compound, system, method, remark, energy of segregation from the slab's innermost layers (negative when energetically favourable) [eV per La]
a free-standing (001) film of 6 cation layers cut from monoclinic (P21/c) Hf0.5Zr0.5O2, "Hf and Zr in alternate planes, 2×1 cell, bare, doped with 1 La for Hf and 1 F for O per 53 Å² cell, dopants in the second cation layer at the face with the lower vacuum level before doping", r2SCAN+rVV10, this method missed its lab check, -0.277